Simulation summary

Calculations on K3La2ThS6 [C2/m] with r2SCAN+rVV10 yield an ε′(633 nm) of 4.6 and an ε″(633 nm) of 1.6.

Calculations on CeMgNi₄ [F4̄3m] with DFT (r2SCAN) yield an ε′(633 nm) of -4.1 and an ε″(633 nm) of 27.

With DFT (r2SCAN), we obtain for TmAgSn [P6̄2m] an ε′(633 nm) of 10 and an ε″(633 nm) of 19.

With DFT (r2SCAN), we obtain for CaAu₂Al₃ [C2/m] an ε′(633 nm) of -8.0 and an ε″(633 nm) of 13.

Calculations on Y₃IrSi₃ [C2/m] with DFT (r2SCAN) yield an ε′(633 nm) of 6.9 and an ε″(633 nm) of 12.

With DFT (r2SCAN), we obtain for Hf3TaN [Pmn21] an ε′(633 nm) of 5.4 and an ε″(633 nm) of 21.

Calculations on DyCr2Ge2 [I4/mmm] with DFT (r2SCAN) yield an ε′(633 nm) of 15 and an ε″(633 nm) of 22.

Calculations on Tl₄N₂Br₅ [C2/m] with r2SCAN+rVV10 yield an ε′(633 nm) of 3.8 and an ε″(633 nm) of 1.9.

Calculations on Sc6Te2S [C2/m] with DFT (r2SCAN) yield an ε′(633 nm) of 0.45 and an ε″(633 nm) of 14.

Calculations on Sr4Pt3Ga [Pmm2] with DFT (r2SCAN) yield an ε′(633 nm) of 1.9 and an ε″(633 nm) of 13.

With DFT (r2SCAN), we obtain for LaNi₂Rh₃ [P6/mmm] an ε′(633 nm) of -13 and an ε″(633 nm) of 27.

With DFT (r2SCAN), we obtain for SrAg₃Zn [P6₃/mmc] an ε′(633 nm) of -16 and an ε″(633 nm) of 11.

Calculations on Mg4RhPd [P4/mmm] with DFT (r2SCAN) yield an ε′(633 nm) of -9.7 and an ε″(633 nm) of 8.4.

Calculations on Mg₄Co₇As₆ [Im3̄m] with DFT (r2SCAN) yield an ε′(633 nm) of 2.0 and an ε″(633 nm) of 24.

With r2SCAN+rVV10, we obtain for BaBi₄O₆Br₂ [I4/mmm] an ε′(633 nm) of 6.6 and an ε″(633 nm) of 1.1.

With DFT (r2SCAN), we obtain for SrMg₂In [Cmcm] an ε′(633 nm) of -5.3 and an ε″(633 nm) of 16.